| Crystal | Symmetry | Method | Mass density [g/cm³] | E_compound − E_competing phases [meV atom⁻¹] | E_coh [eV atom⁻¹] | Density of states at the Fermi level [per eV per atom] |
|---|---|---|---|---|---|---|
| IrMn4Te5 | P6_3/mmc, hexagonal | r²SCAN | 7.46 | 149 | 3.54 | 0.49 |